With r²SCAN ΔSCF on r²SCAN+rVV10 geometries, we obtain for a surface Mo atom (bonded to H and 10 Mo, and to C of the adsorbate; level with the adsorbate-free surface's top heavy atom) beside intact adsorbed CH2 on clean Mo(110) (adsorbed at a surface density of 0.89 × 10¹⁴ per cm²) a Mo 3d5/2 binding energy (referenced to the Fermi level, calibrated to one measured line) of 227.88 eV, a Mo 3d5/2 CLS relative to the substrate component of -0.01 eV, a Mo 3d5/2 initial-state shift vs. the substrate line of 0.10 eV and a final-state contribution to the Mo 3d5/2 core-level shift relative to the substrate peak of -0.11 eV. Calculations on a Mo atom (bonded to 1 H at 1.85 Å and 10 Mo at 2.60 to 3.18 Å; bonded to the added H; in the electrode's outer plane) at H on O's site (1.8 Å into the monoclinic HfO2(010) from the electrode's outer plane) in a stack of (010)-oriented monoclinic HfO2 between (110)-oriented molybdenum electrodes with an additional 5.6 oxygen atoms per square nanometre with r²SCAN ΔSCF (remark: atoms' shifts narrowly missed their lab check; one small model of the interface) yield a Mo 3d5/2 BE (vs. EF, calibrated to one measured line) of 227.78 eV and a Mo 3d BE shift vs. the mean BE inside the defect-free electrode of -0.35 eV.